First-principles data

compound & case & method & remark & CBM depth below vacuum [eV] \\
\hline
Mo2S3Se & sheet & PBE0@PBE & doubtful & 3.13 \\
ordered Hf$_{0.5}$Zr$_{0.5}$S$_2$ & 2D slab & LDA & - & 5.52 \\
PbSn3O4 & sheet & SCAN & doubtful & 2.10 \\
ScBCO & 2D slab & PBEsol & doubtful & 4.29 \\
zinc gallium selenide (ZnGa$_2$Se$_4$) & 2D slab & r2SCAN & - & 4.14 \\
Sn$_3$S$_4$Se$_2$ & 2D slab, uniaxial strain of +0.75% in the sheet plane, transverse to the shortest primitive vector & PBE+D3 & - & 5.18 \\
indium monotelluride (InTe) & 2D slab & PBE & - & 4.09 \\
MoSTe & 2D slab, uniaxial strain of +2% parallel to the shortest primitive vector, no Poisson relaxation & HSE06@PBE & doubtful & 4.60 \\
GeSb2Te4 & sheet & r2SCAN & doubtful & 4.71 \\
tin(II) sulfide (SnS) & 2D slab & r2SCAN & - & 2.95 \\
HfSeTe & 2D slab & r2SCAN & - & 4.72 \\
ordered Mo$_{0.75}$W$_{0.25}$S$_2$ & 2D slab, under an in-plane biaxial strain of +3.2% & PBEsol & - & 4.66 \\
tungsten telluride (WTe$_2$) & 2D slab, uniaxial Δa/a$_0$ = +1.5%, with a the shortest lattice vector & PBEsol & - & 3.65 \\
AsSbSeTe$_2$ & 2D slab & HSE03 & - & 4.03 \\
ScTeCl & 2D slab, +3.6% in-plane uniaxial strain perpendicular to the shortest lattice vector, other dimensions fixed & HSE06 & - & 4.46 \\
BiSbN2F2 & sheet, on the lattice of BiAsN2F2 & PBE+D3(BJ) & - & 4.46 \\